Simulation summary

Compound, System, Method, Remark, ⁷¹Ga quadrupolar coupling constant C_Q [MHz]
InGaZnO4 in a low-density amorphous state at 5.24 g/cm³, "Ga atom (bonded to 4 O; 3.79 Å from the defect) at an O vacancy (charge 0; the missing O was bonded to 1 In, 1 Ga and 1 Zn; nearest metals Ga at 1.4 Å, Zn at 1.8 Å, In at 2.2 Å, Zn at 3.0 Å and In at 3.5 Å)", LAK on r²SCAN geometries, such values missed their lab check; a learned potential made the glass, 12.8